- Y8Te4Se3S (R-3m): r2SCAN+rVV10 D(EF) 0.32 per eV per atom
- monoclinic LiTcBr6 (C2/m): r2SCAN+rVV10 nearest-neighbour bond length d(Tc–Br) 2.47 Å, nearest-neighbour bond length d(Li–Br) 2.58 Å
- triclinic C14H15ClN2O2S (P-1): r2SCAN+rVV10 mean Bader charge on carbon atoms 0.26 e, mean Bader charge on hydrogen atoms 0.11 e, mean Bader charge on oxygen atoms -1.20 e, mean Bader charge on nitrogen atoms -1.30 e, mean Bader charge on sulfur atoms -0.06 e, mean Bader charge on chlorine atoms -0.26 e
- hexagonal CoRu3 (P6_3/mmc): r2SCAN 11 component of the elastic stiffness tensor in Voigt notation 496 GPa, 12 component of the elastic stiffness tensor in Voigt notation 188 GPa, 13 component of the elastic stiffness tensor in Voigt notation 162 GPa, 33 component of the elastic stiffness tensor in Voigt notation 591 GPa, 44 component of the elastic stiffness tensor in Voigt notation 137 GPa
- triclinic Cs2PuO2(OH)2 (P-1): r2SCAN density-of-states mass of conduction electrons 14 m_0, effective DOS Nc (T = 300 K) 1.3e+21 per cm³, energy of the next same-spin conduction band above the lowest conduction band 0.42 eV, absolute energy difference between the majority- and minority-spin conduction band edges 1.26 eV, valence-band hole effective mass 8.6 m_0, hole DOS effective mass 9.8 m_0
- Si2BP (I-42d): r2SCAN shifted to the HSE06 gap n(0) 3.13, electronic dielectric constant 9.81, refractive index at 589 nm 3.38, Δn (long-wavelength limit) 0.075, birefringence (λ = 589 nm) 0.094, optical absorption edge at 1 μm⁻¹ (direct transitions only) 3.01 eV
- tetragonal CaLaTe2 (P4/mmm): r2SCAN+rVV10 optical dielectric constant (real part, 633 nm) 2.2, absorptive part ε2 of the complex permittivity for 633 nm light 1.9
- Nb4InC2P (P-6m2): r2SCAN optical dielectric constant (real part, 633 nm) 8.5, absorptive part ε2 of the complex permittivity for 633 nm light 19
- monoclinic CsCuTeBr6 (C2): r2SCAN+rVV10 nearest-neighbour bond length d(Cu–Br) 2.38 Å, nearest-neighbour bond length d(Te–Br) 2.69 Å, nearest-neighbour bond length d(Cs–Br) 3.55 Å
- EuCo2Ga3 (Cmcm): r2SCAN optical dielectric constant (real part, 633 nm) 3.8, absorptive part ε2 of the complex permittivity for 633 nm light 20
- trigonal BaLaPt2Zn2 (P-3m1): r2SCAN D(EF) 0.72 per eV per atom
- Ba2HfZrSe6 (Fm-3m): r2SCAN+rVV10 shifted to the HSE06 gap n(0) 3.13, electronic dielectric constant 9.77, refractive index at 589 nm 3.41, optical absorption edge at 1 μm⁻¹ (direct transitions only) 1.26 eV, theoretical onset–gap separation (E_onset − E_gap) 0.48 eV, optical absorption edge at 10 μm⁻¹ (direct transitions only) 1.71 eV
- cubic Ca12Be17O29 (F-43m): r2SCAN oxygen 2p occupation number per atom 5.2, mean energy of the filled oxygen 2p states measured from the valence band edge -2.21 eV
- Ba4SrBr10 (I4/m): r2SCAN+rVV10 barium 5p occupation number per atom 6.0, mean energy of the filled barium 5p states measured from the valence band edge -11.14 eV, bromine 4p occupation number per atom 5.8, mean energy of the filled bromine 4p states measured from the valence band edge -1.16 eV
- orthorhombic Y3RhPt2ZnIn2 (Amm2): r2SCAN bare intraband plasma frequency ħω_p 3.74 eV, minimum unscreened ħω_p over polarizations 3.16 eV, lowest-energy plasmon 13.15 eV, plasmonic quality factor −ε1/ε2 at 633 nm 0.05, αs (opaque sample) 42 %, visible light transmittance of a 10 nm film 33 %
- tetragonal SrPt2Zn2 (I4/mmm): r2SCAN unscreened plasma frequency 4.93 eV, root-mean-square Fermi velocity 7.44 ×10⁵ m/s, electrical resistivity times electron MFP 15.9 ×10⁻¹⁶ Ω m², ωp,min 4.88 eV, maximum Drude plasma frequency 5.03 eV, ρλ along the most favorable axis 15.1 ×10⁻¹⁶ Ω m²
- HfZrCu4Al2 (P-6m2): r2SCAN D(EF) 0.33 per eV per atom
- orthorhombic RbAuTe (Pmma): r2SCAN+rVV10 rubidium 4p occupation number per atom 6.0, mean energy of the filled rubidium 4p states measured from the valence band edge -11.49 eV, gold 5d occupation number per atom 9.8, mean energy of the filled gold 5d states measured from the valence band edge -3.88 eV, tellurium 5s occupation number per atom 1.8, mean energy of the filled tellurium 5s states measured from the valence band edge -10.91 eV
- orthorhombic FeIn2SbO7 (Imma): r2SCAN AFM–PM transition temperature TN 110 K, lowest spin-wave speed c_min 5.6 km/s
- Ni2RuPtAl4 (R-3m): r2SCAN average Bader volume of Ni 15.1 Å^3, average Bader volume of Ru 25.0 Å^3, average Bader volume of Pt 26.6 Å^3, average Bader volume of Al 5.3 Å^3
- Ba4In6O13 (Iba2): r2SCAN shifted to the HSE06 gap theoretical onset–gap separation (E_onset − E_gap) 1.08 eV, optical absorption edge at 10 μm⁻¹ (direct transitions only) 3.73 eV, direct optical absorption coefficient α at λ = 589 nm 0.00 per μm, theoretical maximum power conversion efficiency of a 0.5 μm thick solar cell from direct absorption 4.7 %
- tetragonal HfPd2Cu (I4/mmm): r2SCAN G 68.1 GPa, Young's modulus of elasticity 181 GPa, Poisson ratio 0.33, D_calc 12.4 g/cm3, hydrostatic bulk modulus 181 GPa, universal anisotropic index 0.94
- tetragonal Cu3NiS4 (I-42m): r2SCAN visible light transmittance of a 10 nm film 77 %, bandwidth of hyperbolic dispersion 0.00 eV, absorptive part ε2 of the interband dielectric function averaged from 800 to 2500 nm 29
- tetragonal Ni12Sn3As (P4/mmm): r2SCAN atomic volume 12.2 Å³/atom